Computed values

r²SCAN+rVV10 run on BaCoP (P4/nmm, #129) finished: electron occupation of the 5p subshell per barium atom = 6.0, occupied Ba 5p band centre relative to E_F = -14.07 eV, electron occupation of the 3d subshell per cobalt atom = 8.0, occupied Co 3d band centre relative to E_F = -2.20 eV, electron occupation of the 3p subshell per phosphorus atom = 4.1, occupied P 3p band centre relative to E_F = -4.19 eV
r²SCAN+rVV10 run on W2MoSe6 (P-6m2, #187) finished: electron occupation of the 5d subshell per tungsten atom = 5.0, centroid of the occupied W 5d PDOS (E_VBM = 0) = -3.11 eV, electron occupation of the 4d subshell per molybdenum atom = 5.2, centroid of the occupied Mo 4d PDOS (E_VBM = 0) = -3.01 eV, electron occupation of the 4p subshell per selenium atom = 4.2, centroid of the occupied Se 4p PDOS (E_VBM = 0) = -3.61 eV
DFT-r2SCAN run on La6RuIr2Pt (R3) finished: electron occupation of the 5d subshell per iridium atom = 8.0, occupied Ir 5d band centre relative to E_F = -2.58 eV, electron occupation of the 5d subshell per platinum atom = 8.9, occupied Pt 5d band centre relative to E_F = -3.62 eV
DFT-r2SCAN run on Ni5Rh2Zn (Fmmm) finished: electron occupation of the 3d subshell per nickel atom = 8.8, occupied Ni 3d band centre relative to E_F = -2.13 eV, electron occupation of the 4d subshell per rhodium atom = 8.4, occupied Rh 4d band centre relative to E_F = -3.10 eV, electron occupation of the 3d subshell per zinc atom = 10, occupied Zn 3d band centre relative to E_F = -7.35 eV
r²SCAN+rVV10 run on SrCaMgCl6 (P-31c, #163) finished: electron occupation of the 3p subshell per chlorine atom = 5.8, centroid of the occupied Cl 3p PDOS (E_VBM = 0) = -1.18 eV
DFT-r2SCAN run on Rh5Zn2InB2 (P4/mbm, #127) finished: electron occupation of the 5p subshell per indium atom = 2.2, occupied In 5p band centre relative to E_F = -3.86 eV, electron occupation of the 2p subshell per boron atom = 2.4, occupied B 2p band centre relative to E_F = -4.82 eV
r²SCAN+rVV10 run on La3SnS2 (Immm) finished: electron occupation of the 5d subshell per lanthanum atom = 2.0, electron occupation of the 4f subshell per lanthanum atom = 0.2, occupied La 4f band centre relative to E_F = -2.09 eV, electron occupation of the 5s subshell per tin atom = 1.3, occupied Sn 5s band centre relative to E_F = -6.96 eV, electron occupation of the 5p subshell per tin atom = 2.9
r²SCAN+rVV10 run on RbNa2Tl3Cl6 (C2/m, #12) finished: electron occupation of the 4p subshell per rubidium atom = 6.0, centroid of the occupied Rb 4p PDOS (E_VBM = 0) = -9.20 eV, electron occupation of the 6s subshell per thallium atom = 1.9, centroid of the occupied Tl 6s PDOS (E_VBM = 0) = -3.21 eV, electron occupation of the 6p subshell per thallium atom = 0.8, electron occupation of the 3p subshell per chlorine atom = 5.6
DFT-r2SCAN run on ErRhSn (P-62m) finished: electron occupation of the 5p subshell per tin atom = 2.8, occupied Sn 5p band centre relative to E_F = -2.87 eV
DFT-r2SCAN run on GdZnGa (P63/mmc, #194) finished: electron occupation of the 4s subshell per gallium atom = 1.3, occupied Ga 4s band centre relative to E_F = -6.53 eV, electron occupation of the 4p subshell per gallium atom = 2.8, occupied Ga 4p band centre relative to E_F = -2.06 eV
DFT-r2SCAN run on CoNi15Ge4 (P4/mmm) finished: electron occupation of the 3d subshell per cobalt atom = 7.6, occupied Co 3d band centre relative to E_F = -3.05 eV, electron occupation of the 3d subshell per nickel atom = 8.9, occupied Ni 3d band centre relative to E_F = -2.14 eV, electron occupation of the 4s subshell per germanium atom = 1.5, occupied Ge 4s band centre relative to E_F = -9.88 eV
r²SCAN+rVV10 run on C11H6ClN4O3Re (P-1, #2) finished: electron occupation of the 5d subshell per rhenium atom = 5.7, centroid of the occupied Re 5d PDOS (E_VBM = 0) = -2.15 eV, electron occupation of the 2p subshell per carbon atom = 2.4, centroid of the occupied C 2p PDOS (E_VBM = 0) = -5.79 eV, electron occupation of the 2p subshell per oxygen atom = 4.4, centroid of the occupied O 2p PDOS (E_VBM = 0) = -5.62 eV